| Compound | Symmetry | System | Method | Work function [eV] |
|---|---|---|---|---|
| SrAcIn | P63/mmc | (0001) surface | r2SCAN meta-GGA | 2.37 |
| Hf3SnN | Cmcm | (130) surface | DFT-LDA | 4.19 |